Calculated properties

We ran PBEsol+SOC on tetragonal Co4Ni (space group I4/m) and found that its magnetization M is 1.41 Bohr magnetons per atom.
We ran HISS on monoclinic MnFe3PtNi3 (space group Cm) (remark: not the ground state) and found that its magnetization M is 2.06 Bohr magnetons per atom.
When the (010) surface of VGaO3 (space group Cmcm) (12.1 Å film) is calculated with r2SCAN (remark: not the ground state), the magnetization M is 0.40 Bohr magnetons per atom.
We ran r2SCAN on the (110) surface of Fe3Pt2Ni (space group P4/mmm) (11.2 Å film) and found that its magnetization M is 1.82 Bohr magnetons per atom.
We ran PBEsol+SOC on orthorhombic SrMn2SiGe (space group Cmcm) (remark: doubtful: the result may owe much to the strain of another method's geometry) and found that its magnetization M is 1.27 Bohr magnetons per atom.
When tetragonal CoAlGe (space group P4/nmm) is calculated with rVV10+SOC, the magnetization M is 0.15 Bohr magnetons per atom.
When tetragonal IrCo(001) surface (space group I41/amd) (3.7 Å film) is calculated with PBEsol+SOC (remark: doubtful), the magnetization M is 0.72 Bohr magnetons per atom.
We ran PBEsol on IrCo7Ni2 (space group C2/m) and found that its magnetization M is 1.28 Bohr magnetons per atom.
When hexagonal MgFe2(10-10) surface (space group P63/mmc) (12.4 Å film) is calculated with HSE06 (remark: doubtful: the cells may be in different spin or electronic states, so their differences needn't come from the stated change), the magnetization M is 1.86 Bohr magnetons per atom.
We ran HISS on the (11-20) surface of ScVO3 (space group R-3) (10.3 Å film) and found that its magnetization M is 0.40 Bohr magnetons per atom.
We ran HSE06 on trigonal Ti3Pd4In2(10-10) surface (space group P-3m1) (7.7 Å film) and found that its magnetization M is 0.22 Bohr magnetons per atom.
When the (10-10) surface of PtNi5 (space group P-3m1) (4.4 Å film) is calculated with r2SCAN, the magnetization M is 0.78 Bohr magnetons per atom.